Simulation summary

Q: What does r2SCAN+U+rVV10 give for orthorhombic CrF5 in Pbcm?
A: The magnetic moment is 0.00 μB/atom.

Q: What does r2SCAN+U give for tetragonal K2V3O8 in P4bm (remark: the magnetic order is undecided)?
A: The magnetic moment is 0.08 μB/atom.

Q: What does r2SCAN+rVV10 give for monoclinic Ag2InGaTe2Se2 in C2?
A: The magnetic moment is 0.00 μB/atom.

Q: What does r2SCAN give for cubic Ta3AlC in Pm-3m (remark: the magnetic order is undecided)?
A: The magnetic moment is 0.23 μB/atom.

Task: estimate the HSE06 result for monoclinic Cs4AsH in C2/c.
Answer: magnetic moment 0.00 μB/atom

Task: estimate the r2SCAN+rVV10 result for tetragonal Hg3BeSe4 in I-42m.
Answer: magnetic moment 0.00 μB/atom

Task: estimate the r2SCAN+U result for orthorhombic Cu2OF2 in Fddd.
Answer: magnetic moment 0.00 μB/atom

Q: What does r2SCAN+rVV10 give for rhombohedral TeF6 in R-3?
A: The magnetic moment is 0.00 μB/atom.

Task: estimate the r2SCAN+rVV10 result for cyclodecasulfur (S) in C2/c.
Answer: magnetic moment 0.00 μB/atom

Task: estimate the r2SCAN+rVV10 result for Nb5Se8 in C2/m.
Answer: magnetic moment 0.00 μB/atom

Q: What does r2SCAN+U give for rhombohedral Li4Mn3O8 in R-3m (remark: the magnetic order is undecided)?
A: The magnetic moment is 0.60 μB/atom.

Task: estimate the r2SCAN result for tetragonal Mg3MoN4 in I-42m.
Answer: magnetic moment 0.00 μB/atom

Task: estimate the r2SCAN+rVV10 result for orthorhombic KIrP in Cmce.
Answer: magnetic moment 0.00 μB/atom

Q: What does r2SCAN+U give for α-MnB2O4?
A: The magnetic moment is 0.00 μB/atom.

Q: What does r2SCAN give for orthorhombic ordered Zr0.5Ti0.5Si in Pmc2_1?
A: The magnetic moment is 0.00 μB/atom.

Q: What does r2SCAN give for trigonal Hf2NbFe8Al in P3m1?
A: The magnetic moment is 1.24 μB/atom.